First-principles data

We ran DFT-HSE06 on the fluorine-carbon pair (F_{C}–C_{Si}) in 4H-SiC (4H polytype, charge 0, spin 1/2, on the hexagonal site of Si and the quasi-cubic site of C, about Cs symmetry, nucleus: Si with 4 C at 1.87 to 2.00 Å, 3.22 Å from the atom with the most spin) and found that its spin density integrated over the atom's Voronoi cell is 0.040 electrons, its s-orbital spin population in the atom's PAW sphere is 0.008 electrons, its p-orbital spin population in the atom's PAW sphere is 0.021 electrons and its atomic d spin population ρ_d (PAW sphere) is 0.001 electrons.
We ran r2SCAN on HSE06 geometries on a titanium interstitial (Ti_{i}) in ZB GaAs (charge +2, spin 1, about C3v symmetry, nucleus: Ti with 4 Ga at 2.66 to 2.71 Å and 6 As at 2.79 to 2.87 Å, part of the defect and with the most spin) and found that its spin density integrated over the atom's Voronoi cell is 1.570 electrons.
We ran DD-PBE0 on HSE06 geometries on Ir on Zr's site in monoclinic ZrO2 (P21/c) (charge +3, spin 2, about C1 symmetry, nucleus: Zr with 7 O at 2.04 to 2.26 Å, 3.23 Å from the atom with the most spin) and found that its spin density integrated over the atom's Voronoi cell is 0.000 electrons.
When the yttrium-carbon pair (Y_{Zr}–C_{O}) in HfZrO4 (#7) (polar orthorhombic phase, Hf and Zr in alternate (001) planes, charge +2, spin 1/2, on the O site with 2 Hf and 2 Zr at a mean 2.19 Å, about C1 symmetry, nucleus: Y with 7 O at 2.11 to 2.82 Å, part of the defect, 3.3 Å from the atom with the most spin) is calculated with DFT-HSE06, the spin density integrated over the atom's Voronoi cell is -0.002 electrons and the atomic d spin population ρ_d (PAW sphere) is -0.001 electrons.
We ran DFT-HSE06 on an iridium interstitial (Ir_{i}) in beta-Si3N4 (#176) (charge +2, spin 1/2, about Ci symmetry, nucleus: Si with 4 N at 1.71 to 1.76 Å, 3.51 Å from the atom with the most spin, mean of 2 alike) and found that its spin density integrated over the atom's Voronoi cell is 0.003 electrons and its atomic d spin population ρ_d (PAW sphere) is 0.002 electrons.
When a hafnium atom occupying a gallium lattice site (Hf_{Ga}) in zinc-blende GaP (charge -1, spin 1, about C3v symmetry, nucleus: P with 4 Ga at 2.35 to 2.36 Å, 5.98 Å from the atom with the most spin, mean of 6 alike) is calculated with DFT-HSE06, the spin density integrated over the atom's Voronoi cell is 0.009 electrons, the s-orbital spin population in the atom's PAW sphere is 0.001 electrons, the p-orbital spin population in the atom's PAW sphere is 0.002 electrons and the atomic d spin population ρ_d (PAW sphere) is 0.001 electrons.
We ran r2SCAN on HSE06 geometries on the cobalt-zinc pair (Co_{i}–Zn_{Si}) in c-Si (charge -1, spin 1, about C3v symmetry, nucleus: Co with 1 Zn at 2.40 Å and 9 Si at 2.48 to 2.78 Å, part of the defect and with the most spin) and found that its spin density integrated over the atom's Voronoi cell is 1.592 electrons.
We ran PBEsol on HSE06 geometries on Nb on Sn's site next to Zn on Sn's site in rutile SnO2 (P42/mnm) (charge 0, spin 1/2, about Cs symmetry, nucleus: Nb with 6 O at 1.84 to 2.10 Å, part of the defect, 4.91 Å from the atom with the most spin) and found that its spin density integrated over the atom's Voronoi cell is -0.001 electrons.
We ran DD-PBE0 on HSE06 geometries on the hydrogen-tantalum pair (H_{i}–Ta_{Hf}) in polar orthorhombic HfO2 (#29) (charge -3, spin 1/2, about C1 symmetry, nucleus: Hf with 7 O at 2.04 to 2.27 Å, 3.47 Å from the atom with the most spin) (remark: the electron may be partly the host's own) and found that its spin density integrated over the atom's Voronoi cell is 0.002 electrons.
When the vacancy-silicon pair (Va_{La}–Si_{La}) in hexagonal La2O3 (#164) (charge -1, spin 1/2, about C1 symmetry, nucleus: La with 7 O at 2.35 to 2.99 Å, 4.15 Å from the atom with the most spin) is calculated with r2SCAN on HSE06 geometries (remark: this charge is never the stable one), the spin density integrated over the atom's Voronoi cell is 0.001 electrons.
We ran DFT-HSE06 on Cu on Y's site in cubic Y2O3 (Ia-3) (charge +1, spin 1/2, on the Y site with 6 O at a mean 2.28 Å, about C1 symmetry, nucleus: Y with 6 O at 2.21 to 2.37 Å, 2.37 Å from the atom with the most spin) and found that its spin density integrated over the atom's Voronoi cell is -0.005 electrons, its s-orbital spin population in the atom's PAW sphere is -0.001 electrons, its p-orbital spin population in the atom's PAW sphere is -0.004 electrons and its atomic d spin population ρ_d (PAW sphere) is -0.005 electrons.
We ran r2SCAN on HSE06 geometries on the tin-silver pair (Sn_{Zn}–Ag_{Zn}) in wurtzite ZnO (#186) (charge +2, spin 1/2, about C1 symmetry, nucleus: Zn with 4 O at 1.94 to 2.00 Å, 3.05 Å from the atom with the most spin) and found that its spin density integrated over the atom's Voronoi cell is 0.014 electrons.
We ran DFT-HSE06 on the aluminum-aluminum pair (Al_{Si}–Al_{Si}) in sinoite (Si2N2O) (charge +1, spin 3/2, about C1 symmetry, nucleus: Si with 1 O at 1.61 Å and 3 N at 1.70 to 1.77 Å, 3.51 Å from the atom with the most spin) and found that its spin density integrated over the atom's Voronoi cell is -0.003 electrons, its s-orbital spin population in the atom's PAW sphere is -0.003 electrons, its p-orbital spin population in the atom's PAW sphere is -0.009 electrons and its atomic d spin population ρ_d (PAW sphere) is 0.003 electrons.
We ran DD-PBE0 on HSE06 geometries on the carbon–vacancy pair (Va_{Ge}–C_{Ge}) in Ge-I (at the measured lattice, charge -2, spin 1, about Cs symmetry, nucleus: Ge with 3 Ge at 2.49 to 2.52 Å, 4.19 Å from the atom with the most spin, mean of 2 alike) and found that its spin density integrated over the atom's Voronoi cell is 0.152 electrons.
When Ti on Hf's site next to Y on Hf's site in HfSiO4 (I41/amd) (charge 0, spin 1/2, about C1 symmetry, nucleus: Ti with 8 O at 1.96 to 2.57 Å, part of the defect, 2.18 Å from the atom with the most spin) is calculated with r2SCAN on HSE06 geometries, the spin density integrated over the atom's Voronoi cell is -0.023 electrons.
When a manganese atom occupying a boron lattice site (Mn_{B}) in BN (#216) (charge -1, spin 5/2, about Td symmetry, nucleus: Mn with 4 N at 1.86 Å, part of the defect and with the most spin) is calculated with DD-PBE0 on HSE06 geometries, the spin density integrated over the atom's Voronoi cell is 4.183 electrons.
When Ge on Ga's site next to Mn on Ga's site in wurtzite GaN (P63mc) (charge 0, spin 5/2, about C1 symmetry, nucleus: Mn with 4 N at 2.06 to 2.11 Å, part of the defect and with the most spin) is calculated with DD-PBE0 on HSE06 geometries, the spin density integrated over the atom's Voronoi cell is 4.528 electrons.
We ran DD-PBE0 on HSE06 geometries on an yttrium atom occupying a silicon lattice site (Y_{Si}) in zinc-blende SiGe (an ordered alloy, charge 0, spin 1/2, about Cs symmetry, nucleus: Ge with 4 Si at 2.40 to 2.42 Å, 3.24 Å from the atom with the most spin) (remark: sensitive to the k-mesh) and found that its spin density integrated over the atom's Voronoi cell is 0.020 electrons.
When Ge on C's site next to Mg on C's site in C (Fd-3m) (charge +1, spin 1/2, about Cs symmetry, nucleus: C with 3 C at 1.47 to 1.60 Å and 1 Mg at 1.86 Å, with the most spin) is calculated with r2SCAN on HSE06 geometries, the spin density integrated over the atom's Voronoi cell is 0.295 electrons.
When a manganese atom occupying an aluminum lattice site (Mn_{Al}) in wurtzite AlN (charge 0, spin 2, about C3v symmetry, nucleus: Mn with 4 N at 1.91 to 1.99 Å, part of the defect and with the most spin) is calculated with PBEsol on HSE06 geometries, the spin density integrated over the atom's Voronoi cell is 3.493 electrons.
We ran DFT-HSE06 on the fluorine-calcium pair (F_{O}–Ca_{Al}) in alpha-Al2O3 (#167) (charge +1, spin 1/2, about C1 symmetry, nucleus: F with 2 Al at 1.83 to 1.99 Å and 1 Ca at 2.10 Å, part of the defect, 5.73 Å from the atom with the most spin) and found that its spin density integrated over the atom's Voronoi cell is 0.000 electrons.
We ran PBEsol on HSE06 geometries on a nickel atom occupying a titanium lattice site (Ni_{Ti}) in anatase (TiO2) (charge -2, spin 1, about D2d symmetry, nucleus: Ni with 6 O at 2.01 to 2.09 Å, part of the defect and with the most spin) and found that its spin density integrated over the atom's Voronoi cell is 1.530 electrons.
When Fe on Ga's site next to N on O's site in β-Ga2O3 (C2/m) (charge +1, spin 5/2, on the Ga site with 6 O at a mean 2.00 Å and the O site with 3 Ga at a mean 1.87 Å, about Cs symmetry, nucleus: Fe with 5 O at 1.94 to 2.13 Å and 1 N at 2.09 Å, part of the defect and with the most spin) is calculated with PBEsol on HSE06 geometries, the spin density integrated over the atom's Voronoi cell is 4.011 electrons.
We ran r2SCAN on HSE06 geometries on the copper-hafnium pair (Cu_{i}–Hf_{Si}) in alpha-quartz SiO2 (charge 0, spin 1/2, about C1 symmetry, nucleus: Hf with 4 O at 1.93 to 1.98 Å and 1 Cu at 2.61 Å, part of the defect, 2.61 Å from the atom with the most spin) (remark: this charge is never the stable one) and found that its spin density integrated over the atom's Voronoi cell is 0.178 electrons.